First-principles data

According to DD-PBE0, substitutional F at the O site in amorphous InGaZnO4 quenched at 270 K/ps (average over sites) (remark: a learned potential made the glass; not checked against measurements; a lower hop is often missed; one hop doesn't show how mobile it is) has a lowest single-jump migration energy of F (charge +1) of 1.33 eV. At the r²SCAN level, H at an interstitial site in amorphous Sn-Zn oxide (Sn:Zn = 1:2 at. ratio) (average over sites) (remark: a learned potential made the glass; not checked against measurements) shows a lowest single-step proton hopping barrier between O atoms, charge state +1 of 0.59 eV. At the HSE06 level, oxygen vacancy (V_O) in amorphous tin zinc oxide with Sn:Zn = 1:1 (average over sites) (remark: a learned potential made the glass; not checked against measurements) shows an E_m,min for one vacancy hop, q = +2 of 0.54 eV. According to HSE06, interstitial H in amorphous Sn-Zn oxide (Sn:Zn = 2:1) (mean over sites) (remark: a learned potential made the glass; not checked against measurements; in r2SCAN it would probably ionise first at most sites; a larger cell would probably lower r2SCAN's barrier at some sites) has a lowest barrier for a single H hop between metal atoms, charge state -1 of 0.83 eV.